First-principles data

Task: estimate the LDA (VWN) result for BaSrTiSnO6 (F-43m) (remark: doubtful).
Answer: hole mass (harmonic mean over directions) 1.024 m_e

Task: estimate the HSE06@PBE result for the (010) surface of Li2GaAlO4 (C2/m) (7.1 Å film).
Answer: computed band gap 4.3 eV

Q: What does DFT-PBEsol give for a Pb dopant on an Al site (Pb_Al) (site 3 of 3) in Al3InO6 (R3) (1 in 12)?
A: The lattice constant a is 5.061 Å, the lattice constant c is 13.51 Å, the mean distance from the doped site to its 6 nearest neighbours is 2.250 Å and the change in volume per atom is 5.390 %.

Q: What does SevenNet-0 (machine-learned potential) give for HfO2S2Zr (Cmmm) (remark: doubtful: the cell and its end members may not have kept one structure)?
A: The energy of mixing from HfZrO4 and HfZrS4 in the Cmmm structure is 73.70 meV/atom.

Q: What does DFT-r2SCAN give for a neutral Be vacancy in MgBe2As2 (P-3m1) (45-atom cell)?
A: The mean outward shift of the defect site's first shell of neighbours is 0.039 Å and the largest shift of a host atom is 0.117 Å.

Task: estimate the vdW-DF-cx result for a (010)-oriented surface of Si2TaTi (P-6m2) (5.8 Å film) (remark: doubtful: it includes the strain energy of another functional's geometry).
Answer: surface energy 2.4 J/m²

Q: What does DFT-PBE give for the (11-20) surface of AgBiAsI (R3m) (10.4 Å film) (remark: doubtful: the cells may differ in a second way, such as a distortion that only some of them made, so their differences needn't come from the stated change)?
A: The surface energy is 0.1 J/m².

Q: What does HSE06@PBE give for Hg substituting for B in cristobalite-type BPO4 (I-4) (1 in 8)?
A: The computed widest gap near the Fermi level is 5.107 eV, the computed gap between filled and empty levels is 1.292 eV, the net spin moment of the cell is 1 μB and the largest spin moment on one atom is 0.189 μB.